near-interface Si vacancy in SiO₂/Si₀.₇₅Ge₀.₂₅(110) with the Si₀.₇₅Ge₀.₂₅ strained to match Si, 6.7 Å into the Si0.75Ge0.25 from interface 1, at a site bonded to 2 Ge + 2 Si | r²SCAN (remark: one site in one model; the same calculation in HSE06 missed its lab check) | transition level above valence band of Si0.75Ge0.25 (0/-1) 0.31 eV
Te on Si's site near the interface of pseudomorphic Si0.75Ge0.25 on Si(001), 2.1 Å into the Si0.75Ge0.25 from interface 1, at a site bonded to 4 Si | r²SCAN (remark: one site in one model; includes a wider rearrangement of the stack; the same calculation in HSE06 missed its lab check) | transition level above valence band of Si0.75Ge0.25 (+2/+1) 0.22 eV | transition level above valence band of Si0.75Ge0.25 (+1/0) 0.43 eV